At the HSE06 level, Co4AsP3O4 (Cm, no. 8) shows a calculated lowest direct bandgap of 2.224 eV.